Within BEEF-vdW, a (101)-oriented surface of ScBaAs in P4/nmm (slab thickness = 15.9 Å) is found to have a near-Fermi-level density of states (DOS, window half-width ≈ 0.2 eV) of 1.134 states/eV per atom.
The (101) surface of La2Rh2Pd in P4/mbm (5.1 Å film) was studied in hybrid DFT (HSE06), where its near-Fermi-level density of states (DOS, window half-width ≈ 0.2 eV) equals 0.390 states/eV per atom.
Within DFT (r2SCAN), a (110)-oriented surface of GaAuCa₂ in P4/mmm (slab thickness = 5.0 Å) (remark: doubtful) is found to have a near-Fermi-level density of states (DOS, window half-width ≈ 0.2 eV) of 0.456 states/eV per atom.
Within DFT (LDA), Ag₂CaLi₂P₂ in R3̄m is found to have a near-Fermi-level density of states (DOS, window half-width ≈ 0.2 eV) of 0.115 states/eV per atom.
Within DFT-PBEsol, a (112̄0)-oriented surface of GaPt₆Ba₂As in R3̄m (slab thickness = 13.4 Å) is found to have a near-Fermi-level density of states (DOS, window half-width ≈ 0.2 eV) of 0.427 states/eV per atom.
Within r²SCAN+SOC, a (112̄0)-oriented surface of YMg₆Ca₂ in P6/mmm (slab thickness = 13.6 Å) (remark: doubtful) is found to have a near-Fermi-level density of states (DOS, window half-width ≈ 0.2 eV) of 0.999 states/eV per atom.
A (100)-oriented surface of Al₄NiCoRu₂ in I4/mmm (slab thickness = 4.2 Å) was studied in HISS, where its near-Fermi-level density of states (DOS, window half-width ≈ 0.2 eV) equals 0.473 states/eV per atom.
Ni₂Sc₂Si in C2/c was studied in DFT-PBEsol, where its near-Fermi-level density of states (DOS, window half-width ≈ 0.2 eV) equals 0.673 states/eV per atom, its GH equals 46.41 GPa, its Hill-averaged Young's modulus equals 124.4 GPa, its VRH Poisson's ratio equals 0.341, its longitudinal wave speed cL in a polycrystal equals 6.055 km/s and its vt (polycrystal) equals 2.977 km/s.
A (110)-oriented surface of SnAgMg in I4/mmm (slab thickness = 6.8 Å) was studied in DFT-PBEsol, where its near-Fermi-level density of states (DOS, window half-width ≈ 0.2 eV) equals 0.437 states/eV per atom.
A (100)-oriented surface of Sn₂InY₂ in P4/mbm (slab thickness = 11.6 Å) was studied in DFT (LDA) (remark: doubtful), where its near-Fermi-level density of states (DOS, window half-width ≈ 0.2 eV) equals 0.497 states/eV per atom.
A (101̄0)-oriented surface of Cu₂Nb in P6₃/mmc (slab thickness = 12.5 Å) was studied in r²SCAN+SOC, where its near-Fermi-level density of states (DOS, window half-width ≈ 0.2 eV) equals 1.034 states/eV per atom.
Within DFT (LDA), a (100)-oriented surface of Cu₃Ag in P4/nmm (slab thickness = 8.2 Å) is found to have a near-Fermi-level density of states (DOS, window half-width ≈ 0.2 eV) of 0.324 states/eV per atom.
The (11-20) surface of Ta2WMoP4 in P-6m2 (8.1 Å film) was studied in DFT (LDA), where its near-Fermi-level density of states (DOS, window half-width ≈ 0.2 eV) equals 0.849 states/eV per atom.
Within DFT (LDA), an atomically thin sheet of TaHf₂S₄Se₂ in C2/m (number of layers: 4) is found to have a near-Fermi-level density of states (DOS, window half-width ≈ 0.2 eV) of 0.344 states/eV per atom.
Within DFT (LDA), a (112̄0)-oriented surface of GaSc₄C₂Sb in P6̄m2 (slab thickness = 5.0 Å) is found to have a near-Fermi-level density of states (DOS, window half-width ≈ 0.2 eV) of 0.411 states/eV per atom.
Within BEEF-vdW, the (001) surface of NiCu3 in Pmmn (8.6 Å film) is found to have a near-Fermi-level density of states (DOS, window half-width ≈ 0.2 eV) of 0.438 states/eV per atom.
Ni₂Mo in I4/mmm was studied in hybrid DFT (HSE06), where its near-Fermi-level density of states (DOS, window half-width ≈ 0.2 eV) equals 0.595 states/eV per atom and its mean Fermi velocity ⟨vF⟩ equals 5.676 10⁵ m/s.
Within hybrid DFT (HSE06), a (101)-oriented surface of In₂Pt in I4/mcm (slab thickness = 10.6 Å) (remark: doubtful) is found to have a near-Fermi-level density of states (DOS, window half-width ≈ 0.2 eV) of 0.376 states/eV per atom.
Within hybrid DFT (HSE06), a (100)-oriented surface of Pt₇V in I4/mmm (slab thickness = 9.7 Å) is found to have a near-Fermi-level density of states (DOS, window half-width ≈ 0.2 eV) of 0.519 states/eV per atom, a spin polarization near EF of 12.18 % and a maximum local spin moment of 2.035 Bohr magnetons.
Ga₂Ti₂Y in I4/mmm was studied in DFT (r2SCAN), where its near-Fermi-level density of states (DOS, window half-width ≈ 0.2 eV) equals 0.685 states/eV per atom, its spin polarization near EF equals 13.87 % and its maximum local spin moment equals 0.920 Bohr magnetons.
Within DFT-PBEsol, a (110)-oriented surface of AlAg₂Pd₂ in I4/mmm (slab thickness = 8.2 Å) (remark: doubtful) is found to have a near-Fermi-level density of states (DOS, window half-width ≈ 0.2 eV) of 0.266 states/eV per atom.
Within DFT (r2SCAN), a (001)-oriented surface of TiSiGe in P2/c (slab thickness = 8.4 Å) is found to have a near-Fermi-level density of states (DOS, window half-width ≈ 0.2 eV) of 0.607 states/eV per atom.
Within DFT-PBEsol, a (010)-oriented surface of cementite-type Cr₃C (slab thickness = 13.2 Å) is found to have a near-Fermi-level density of states (DOS, window half-width ≈ 0.2 eV) of 0.950 states/eV per atom.
A (110)-oriented surface of In₃Mg₈ in C2/m (slab thickness = 8.1 Å) was studied in DFT-PBEsol, where its near-Fermi-level density of states (DOS, window half-width ≈ 0.2 eV) equals 0.472 states/eV per atom.
Within hybrid DFT (HSE06), the (110) surface of MnAgAl2 in P4/mmm (3.9 Å film) (remark: doubtful) is found to have a near-Fermi-level density of states (DOS, window half-width ≈ 0.2 eV) of 0.361 states/eV per atom.
Within hybrid DFT (HSE06), a (010)-cut slab of Zn₅Pd (~12 Å thick, outermost Zn replaced by In) is found to have a near-Fermi-level density of states (DOS, window half-width ≈ 0.2 eV) of 0.231 states/eV per atom.
The (100) surface of WPt3 in Pmmn (6.8 Å film) was studied in MS-PBEl, where its near-Fermi-level density of states (DOS, window half-width ≈ 0.2 eV) equals 0.726 states/eV per atom.
Within r²SCAN+SOC, a (001)-oriented surface of GaRh₆Sc₅ in Immm (slab thickness = 20.0 Å) is found to have a near-Fermi-level density of states (DOS, window half-width ≈ 0.2 eV) of 0.461 states/eV per atom.
Within r²SCAN+D3(BJ)-ATM, a (101)-oriented surface of Pd₅ZrCa₄ in P4/mmm (slab thickness = 10.1 Å) is found to have a near-Fermi-level density of states (DOS, window half-width ≈ 0.2 eV) of 0.611 states/eV per atom.
Within r²SCAN+SOC, a (100)-oriented surface of Hf₃Si₂ in P4/mbm (slab thickness = 17.4 Å) is found to have a near-Fermi-level density of states (DOS, window half-width ≈ 0.2 eV) of 0.705 states/eV per atom.
Within HLE17, the (11-20) surface of Zr3NbGa2C2 in P3m1 (8.1 Å film) is found to have a near-Fermi-level density of states (DOS, window half-width ≈ 0.2 eV) of 0.584 states/eV per atom.
The (100) surface of Au4Cu4In in I4/m (12.1 Å film) was studied in HISS (remark: doubtful), where its near-Fermi-level density of states (DOS, window half-width ≈ 0.2 eV) equals 0.297 states/eV per atom.